According to r2SCAN, SnGeC3Si [Cm] has an average distance between C and its 4 nearest neighbours of 1.915 Å. At the r2SCAN level, SiC [C2/m] shows an average distance between C and its 4 nearest neighbours of 1.801 Å.